Calculated properties

formula  space group  case  theory  result
Al4N3P  #156  C(N) (site 3 of 3), 16.7% C  DFT (PBEsol)  cell length a 3.258 Å; unit-cell parameter c 10.97 Å; avg. dopant–NN distance (4 neighbors) 1.941 Å; ΔV/V (per-atom volumes) 0.939 %
molybdenum tungsten sulfide MoWS4  #12  2D sheet, 1 layer  MACE-MPA-0+D3(BJ) (machine-learned potential)  cleavage energy E_cl 0.52 J m⁻²